First-principles data

crystal	space group	theory	result
La₂Co₂Cl	P-6m2, #187	r2SCAN	L* value 74; color coordinate a* -3; colour coordinate b* 4; C* 5
KBrF	I4/mmm, #139	r²SCAN+rVV10	E above hull 0.0 meV atom⁻¹; cohesive energy (E_coh) 3.08 eV per atom; crystal density 3.31 g/cm3